Task: estimate the GGA-PBEsol result for Sc3FeO (space group Pm-3m).
Answer: electronic DOS in a window of about ±0.2 eV centered on the Fermi energy 1.123 states/eV per atom, spin polarisation in the vicinity of the Fermi level 19.69 %, Voigt–Reuss–Hill shear modulus 51.03 GPa, E$_{Hill}$ 132.2 GPa, C$_{11}$ 154.7 GPa and C$_{12}$ 83.80 GPa